Computed values

When the reaction HfCl4 → HfCl3* + Cl* at a full inhibitor layer of 1,2,4-triazole (bound by triazole → C2H2N3* + ½ H2; 5.4 per nm²), less one molecule per cell, on Cu(111) (clean surface) (1.48 nm² periodic slab model) is calculated with r²SCAN+rVV10 (remark: the inhibitors move aside, over an unknown barrier), the Bader charge of the reacting Cu atom at the transition state is 0.13 e, the Bader charge of the reacting Hf atom at the transition state is 2.49 e and the Bader charge of the reacting Cl atom at the transition state is -0.63 e.
We ran RPBE//r²SCAN+rVV10 on the reaction Hf(NMe3)* + NMe3(g) → Hf(NMe3)2* at a top Hf atom (originally bonded to 4 O and 3 Cl) on chlorinated monoclinic HfO2(-111), with 9.2 Cl per nm² (1.31 nm² cell) (remark: not checked against measurements; a state may be metastable; includes the strain of a crowded layer; may include a rearrangement of the surface) and found that its reaction energy of the ligand's uptake is 0.14 eV.
When a W-for-Si substitution in 3C-silicon carbide [F-43m] (ground-state configuration in each charge state) is calculated with HSE06 (remark: not checked against measurements), the relaxation volume (charge +2, Fermi level at the valence band top) is 5.5 Å³, the relaxation volume (charge +2, Fermi level at the conduction band bottom) is 4.7 Å³, the slope of the formation energy with tensile biaxial strain in the (001) plane (charge +2, Fermi level at the valence band top) is -106 meV/% and the slope of the formation energy with tensile strain under uniaxial stress along [110] (charge +2, Fermi level at the valence band top) is -56 meV/%.
We ran r²SCAN+rVV10 on the reaction Si-O + HCl → Si-Cl + H-O of one molecule with one Si-O bond in amorphous SiO2 (at the bond with the lowest transition state found) (remark: barely checked against measurements; a learned potential made the glass; probably about 0.2 eV too low, to judge by coupled cluster on molecules; a higher saddle may lie on the way) and found that its activation barrier (from the molecule's lowest state beside the bond) is 1.02 eV.
We ran ωB97M-V//ωB97X-D3(BJ) on the unimolecular decomposition of RhCl3(g) to RhCl2(g) and Cl(g) (remark: not checked against measurements; a ground state's spin is unsure) and found that its bond dissociation energy at 0 K is 1.94 eV.
We ran r²SCAN molecular dynamics on one impact of a neutral 14.3 eV Xe atom on adsorbate-free Pt(111) (incidence angle 45° from the surface normal, impact parameters 1.84 and 1.91 Å to two top-layer Pt atoms, slab at 0 K) (remark: one trajectory, not a mean) and found that its kinetic energy of the atoms that stay (at the run's end, after 323 fs) is 2.74 eV, its gain in potential energy (at the run's end, after 323 fs) is 2.34 eV and its energy carried off by the damping that stands for the surrounding solid (at the run's end, after 323 fs) is 2.23 eV.
When the gas-phase dissociative electron attachment e⁻ + SnMe3Et → SnMe3 + C2H5⁻ is calculated with ωB97M-V//ωB97X-D3(BJ) (remark: not checked against measurements), the thermochemical threshold energy at 0 K is 3.04 eV.
When solid Ru(C5H4Me)(CO)2I (molecular solid crystallizing in P-1, primitive cell containing 2 formula units) is calculated with rev-vdW-DF2, the density is 2.484 g/cm³ and the lowest optical phonon wavenumber at Γ is 25 cm-1.
We ran B2GP-PLYP-D3(BJ)//ωB97X-D3(BJ) on the reaction GeF(NH2)(g) + e⁻ → Ge(NH2)⁺(g) + F(g) + 2e⁻ (remark: not checked against measurements) and found that its thermochemical threshold energy at 0 K is 12.30 eV.
We ran B2GP-PLYP-D3(BJ)//ωB97X-D3(BJ) on gaseous PbOCl2 (name: dichlorooxolead) (remark: not checked against measurements) and found that its vertical ionization energy is 10.44 eV, its adiabatic ionization energy is 10.07 eV, its vertical electron affinity is 2.49 eV and its adiabatic electron affinity is 3.94 eV.
When the gas-phase dissociation iPr-amd⁺ (rearranged) → CH3CNCH(CH3)2 + NiPr⁺ (rearranged) (parent molecule: the neutral radical of the N,N'-diisopropylacetamidinato ligand) is calculated with ωB97M-V//ωB97X-D3(BJ) (remark: not checked against measurements), the dissociation energy at 0 K is 4.38 eV.
When SiCl2CH3* → CH3* + SiCl2* on Si-terminated CoSi2(111) is calculated with rev-vdW-DF2, the C-Si distance in the transition state (breaking bond) is 2.26 Å, the magnitude of the transition state's imaginary frequency (rigid slab) is 194 cm-1, the net Bader charge on the adsorbate in the transition state is -0.27 e and the zero-point correction to the forward barrier is -0.03 eV.